tetragonal ZrMo₄ (I4/m, no. 87), (1 0 0) surface plane, film 7.2 angstroms in thickness / r²SCAN+rVV10 / average DOS within approximately ±0.2 eV of the Fermi level: 0.822 states/eV per atom
hexagonal LaScNiP₂ (P6₃mc, no. 186), (101̄0) surface plane, film 10.4 angstroms in thickness / HSE06 / average DOS within approximately ±0.2 eV of the Fermi level: 0.290 states/eV per atom
hexagonal Ti₂PtCuAl₂ (P6̄m2, no. 187), (112̄0) surface plane, film 4.3 angstroms in thickness / PBEsol / average DOS within approximately ±0.2 eV of the Fermi level: 1.383 states/eV per atom
hexagonal SrPdP (P6₃/mmc, no. 194) / r²SCAN+SOC / average DOS within approximately ±0.2 eV of the Fermi level: 0.533 states/eV per atom
IrRh2CoAl4 (R-3m), (10-10) surface, 4.8 Å film / PBEsol (remark: doubtful: this method may have relaxed the cell to another structure than the given one) / average DOS within approximately ±0.2 eV of the Fermi level: 0.578 states/eV per atom / spin polarisation near the Fermi level: -9.79 % / largest local spin magnetic moment μ_spin: 0.707 Bohr magnetons
trigonal TiVMo₂N₄ (P3m1, no. 156), (112̄0) surface plane, film 5.6 angstroms in thickness / EV93 / average DOS within approximately ±0.2 eV of the Fermi level: 0.668 states/eV per atom
monoclinic TaMo₂Se₆ (Cm, no. 8), two-dimensional (2D) nanosheet, 1L nanosheet / HSE06+D3(BJ) / average DOS within approximately ±0.2 eV of the Fermi level: 0.334 states/eV per atom
orthorhombic MgYAl₄ (Immm, no. 71), (1 0 0) surface plane, film 11.2 angstroms in thickness / LDA / average DOS within approximately ±0.2 eV of the Fermi level: 0.504 states/eV per atom
hexagonal Co₂PdNi (P6̄m2, no. 187) / HSE06 / average DOS within approximately ±0.2 eV of the Fermi level: 0.625 states/eV per atom / spin polarisation near the Fermi level: -64.36 % / largest local spin magnetic moment μ_spin: 2.131 Bohr magnetons
tetragonal La₂O (P4/mmm, no. 123), (1 1 0) surface plane, film 12.8 angstroms in thickness / r2SCAN / average DOS within approximately ±0.2 eV of the Fermi level: 0.880 states/eV per atom
Y2Pt4InAl, (10-10) film, about 8 Å thick, with Co for the outermost Pt / MS0 / average DOS within approximately ±0.2 eV of the Fermi level: 0.503 states/eV per atom / spin polarisation near the Fermi level: -0.38 % / largest local spin magnetic moment μ_spin: 1.838 Bohr magnetons
Cr8Ru (I4/mmm), (110) surface, 6.0 Å film / PBEsol (remark: doubtful) / average DOS within approximately ±0.2 eV of the Fermi level: 1.166 states/eV per atom / largest local spin magnetic moment μ_spin: 1.492 Bohr magnetons